{"formula": "RbLi2BiCl6", "sg": "R-3", "xc": "r2SCAN+rVV10", "electron mass (in the ab plane) [m_e]": 0.89, "electron mass (along c) [m_e]": 8.4}
{"formula": "K2PtO3", "sg": "P63/mcm", "xc": "DFT-r2SCAN", "energy of formation [eV/atom]": -1.23}